Task: estimate the DFT-PBEsol result for a trigonal Hf₂VCN₂(11-20) slab (P3m1, trigonal) (7.9 Å film).
Answer: work function 3.41 eV

Q: What does DFT-r2SCAN give for a cubic TiRuFeGe(110) slab (F-43m, cubic) (10.4 Å film)?
A: The distance between the film's outermost nuclei is 8.545 Å.

Q: What does MACE-MPA-0+D3(BJ) (machine-learned potential) give for a trigonal K₃Cl₂I(11-20) slab (P-3m1, trigonal) (9.2 Å film)?
A: The surface energy is 0.37 J/m².

Q: What does optB88-vdW give for monoclinic Ca₄LaY₃Te₇S (Cm, monoclinic) (far pair)?
A: The density of states within about 0.4 eV of the Fermi level is 0.465 states/eV per atom.

Q: What does DFT-r2SCAN give for germanium replacing silicon (Ge(Si)) in beta-ZrSi (Cmcm, orthorhombic) (1 in 12)?
A: The lattice constant a is 3.776 Å, the lattice constant b is 9.961 Å, the lattice constant c is 3.767 Å, the mean distance from the doped site to its 9 nearest neighbours is 2.745 Å and the change in volume per atom is 0.509 %.

Task: estimate the DFT-PBEsol result for a monoclinic Sr₂Ni₂As₂N(010) slab (C2/m, monoclinic) (4.0 Å film).
Answer: calculated band gap 0.00 eV

Task: estimate the DFT-r2SCAN result for N substituting for S in NiAs-type NbS (P63/mmc) (1 in 18).
Answer: lattice constant a 3.294 Å, lattice constant c 6.569 Å, mean distance from the doped site to its 6 nearest neighbours 2.293 Å and change in volume per atom -1.143 %

Q: What does DFT-HSE06 give for a (101) slab of FeAu₄ (about 8 Å thick ({551} on the underlying cubic axes), with Hg for the outermost Au)?
A: The calculated band gap is 0.00 eV.

Q: What does PET-OMat-S (machine-learned potential) give for cobalt replacing manganese (Co(Mn)) in rhombohedral LaMnAl₃ (R-3m, rhombohedral) (1 in 7)?
A: The substitution energy is -0.47 eV.

Task: estimate the r²SCAN+rVV10 result for a tetragonal Cd₄SnSe₅(100) slab (I4/mmm, tetragonal) (8.0 Å film).
Answer: calculated smallest direct gap 1.510 eV

Q: What does DFT-HSE06 give for a neutral Zn vacancy in CuZnF5 (C2/c) (28-atom cell) (remark: not the ground state)?
A: The calculated gap between filled and empty levels is 0.660 eV, the net spin moment of the cell is 6 μB and the largest spin moment on one atom is 1.324 μB.

Q: What does DFT (LDA) give for the (010) surface of ZnSnAsSb (Cc) (4.3 Å film) (remark: doubtful: it includes the strain energy of another functional's geometry)?
A: The surface energy is 0.61 J/m².

Task: estimate the DFT-PBEsol result for Mn4FePtNi4 (P4mm).
Answer: net magnetic moment 1.95 μB per atom

Task: estimate the DFT-HSE06 result for Te substituting for P in BaAlP2O8 (P-3m1) (16.7% Te).
Answer: density of states within about 0.4 eV of the Fermi level 0.359 states/eV per atom

Task: estimate the DFT-r2SCAN result for Mo substituting for Zr (site 1 of 2) in ScHfZr6 (P-6m2) (1 in 18).
Answer: density of states within about 0.4 eV of the Fermi level 0.928 states/eV per atom

Task: estimate the r²SCAN+D3(BJ)-ATM result for phosphorus replacing bismuth (P(Bi)) in tetragonal zircon BiVO₄ (I4₁/amd, tetragonal) (1 in 6).
Answer: substitution energy 0.95 eV

Q: What does HSE06+D3(BJ) give for iodine replacing selenium (I(Se)) (site 4 of 7) in trigonal NbW₃Se₇Te (P3m1, trigonal) (1 in 21) (remark: doubtful: it includes the strain energy of another functional's geometry)?
A: The substitution energy is 0.03 eV.

Q: What does DFT-PBEsol give for a neutral manganese vacancy (V(Mn)) in tetragonal MnCoPdNi (P4₂/mmc, tetragonal) (32-atom cell)?
A: The mean outward shift of the defect site's first shell of neighbours is -0.035 Å and the largest shift of a host atom is 0.071 Å.

Q: What does r²SCAN+rVV10 give for neutral hydrogen at an interstitial site (Hᵢ) in monoclinic La₂ScPdO₆ (C2/m, monoclinic) (30-atom cell, from the pure elements)?
A: The formation energy is -0.30 eV.

Task: estimate the r²SCAN+D3(BJ) result for tellurium replacing arsenic (Te(As)) in trigonal In₂Ga₂AsSb₃ (P3m1, trigonal) (1 in 4) (remark: doubtful).
Answer: net spin moment of the cell 0.444 μB and largest spin moment on one atom 0.076 μB

Task: estimate the r²SCAN+D3(BJ) result for Ca2MgAsSb (Cmc21).
Answer: volume 27.3 Å³ per atom

Q: What does DFT-PBEsol give for tetragonal Zr₄CoPt (I422, tetragonal)?
A: The elastic constant C33 is 193.1 GPa, the elastic constant C44 is 28.27 GPa, the Poisson's ratio (Hill average) is 0.407, the longitudinal speed of sound in a polycrystal is 4.421 km/s, the transverse speed of sound in a polycrystal is 1.754 km/s and the elastic Debye temperature is 222.8 K.

Q: What does DFT-HSE06 give for a monoclinic Mn₂Fe₃Pd(010) slab (C2/m, monoclinic) (3.5 Å film)?
A: The density of states within about 0.2 eV of the Fermi level is 0.217 states/eV per atom, the spin polarisation near the Fermi level is 23.13 % and the largest spin moment on one atom is 4.120 μB.

Task: estimate the DFT-PBEsol result for bromine replacing tellurium (Br(Te)) in monoclinic CuInSTe (Cc, monoclinic) (1 in 8).
Answer: substitution energy 0.26 eV